Calculated properties

[DFT (LDA)] SnSi3O8 (C2/m) (remark: doubtful: it includes the strain energy of another functional's geometry): formation energy per atom = -2.79 eV atom⁻¹
[DFT (r2SCAN)] Zr2Rh (I4/mcm): formation energy per atom = -0.60 eV atom⁻¹